DFT results

- PbZn3SeTe3 in Pmm2, on the lattice of PbCd3SeTe3: r2SCAN average nearest-neighbor distance ⟨dNN⟩ 2.753 Å, mean distance between the zinc site and the 4 closest atoms 2.791 Å